Computed values

crystal; space group; method; density of states within about 0.4 eV of the Fermi energy [states/eV per atom]
NiCu3; I4/mmm; LDA; 0.504
Sc3C; R-3m; AM05; 1.160